| Crystal | Space group | Functional | Remark | Stiffness matrix element C12 [GPa] | Stiffness matrix element C44 [GPa] | Maximum spin magnetic moment on a single atom [Bohr magnetons] | Poisson's ratio (Hill) | Polycrystalline longitudinal sound velocity [km/s] | Shear sound speed (polycrystalline) [km/s] |
|---|---|---|---|---|---|---|---|---|---|
| TiRhCoPb | F-43m | DFT-r2SCAN | not the ground state | 144.7 | 74.45 | 1.682 | 0.361 | 4.569 | 2.131 |